Calculated properties

Within r2SCAN on r2SCAN+rVV10 geometries, a surface Ti atom (bonded to 5 N, and to Cl of the adsorbate; level with the adsorbate-free surface's top heavy atom; one of 3 alike) beside intact adsorbed MoOCl4 on bare TiN(100) (coverage 0.86 per nm²) (remark: partly dissociated, with a bond stretched by over 18%; may be in another magnetic state; may include a change of magnetic state) is found to have a Bader atomic charge q(Ti) in the core-hole final state, hole charge counted of 1.45 e and a local spin magnetic moment on Ti in the core-hole state of 1.94 Bohr magnetons.
Vacancy-mediated titanium diffusion in Mo₃Al [Pm-3n] (substituting for Mo, as a complex with a vacant Mo site) was studied in DFT (r2SCAN), where its Bader charge of Ti in the lowest-energy configuration equals 1.21 e, its magnetic moment of Ti in the lowest-energy state equals 0 Bohr magnetons, its ground-state relaxation volume equals -2.6 Å3, its shortest Ti–Mo interatomic distance in the most stable configuration equals 2.57 Å and its shortest Ti–Al interatomic distance in the most stable configuration equals 2.72 Å.
Within DFT (r2SCAN), interstitial Ti in RhSi [Pnma] is found to have a q_Bader(Ti) of 1.49 e, an atomic magnetic moment of titanium of 0 Bohr magnetons, a relaxation volume ΔV_rel of 19.8 Å3, a closest Ti-Rh contact of 2.27 Å and a closest Ti-Si contact of 2.52 Å.
Mg on Si's site next to Ti on Si's site in beta-Si3N4 [P63/m] (charge -2, atom: Ti with 4 N at 1.77 to 1.92 Å, part of the defect) was studied in DFT (r2SCAN), where its net Bader charge on Ti in the ground state equals 2.01 e.
A titanium-on-hafnium substitution next to a silicon-on-hafnium antisite defect (Ti_Hf–Si_Hf) in HfSiO₄ (hafnium silicate) [I4₁/amd] (charge 0, atom: Ti with 8 O at 1.86 to 2.69 Å, part of the defect) was studied in DFT (r2SCAN), where its net Bader charge on Ti in the ground state equals 2.39 e.
A surface Ti atom (bonded to 5 O, and to I of the adsorbate; 0.8 Å below the adsorbate-free surface's top heavy atom; one of 3 alike) beside intact adsorbed HfI4 on bare anatase TiO2(101) (coverage 0.86 per nm²) was studied in r2SCAN on r2SCAN+rVV10 geometries (remark: less sure, as electrons probably drifted into a level that the hole pulls down), where its Bader atomic charge q(Ti) in the core-hole final state, hole charge counted equals 1.96 e.
Within r2SCAN on r2SCAN+rVV10 geometries, a surface Ti atom (bonded to 8 Si, and to Cl and W of the adsorbate; level with the adsorbate-free surface's top heavy atom; one of 2 alike) beside reacted WCl6 (split into Cl3W (on Si and Ti) and 3 × Cl (on Ti)) on bare C54-TiSi2(001) (coverage 0.64 per nm²) (remark: the thin slab distorts; the surface is metastable, as it has a lower form; other products may be lower) is found to have a net Bader charge of the titanium atom in the ground state of 1.35 e, a Bader atomic charge q(Ti) in the core-hole final state, hole charge counted of 0.94 e and a difference between the highest and lowest initial-state Ti 2p3/2 shifts of like atoms of 0.07 eV.
Within DFT (r2SCAN), a Ti atom (bonded to 5 N at 1.98 to 2.17 Å and 1 F at 2.03 Å; bonded to the added F; in the electrode's outer plane) at interstitial F (1.7 Å into the amorphous HfO2 from the electrode's outer plane) in a stack of TiN(001)/a-HfO₂/TiN(001) stack (remark: one small model of the interface; the stack has a lower, rebuilt form; includes a wider rearrangement of the stack; atoms move off their sites) is found to have a ground-state net Bader charge on the titanium atom of 1.86 e.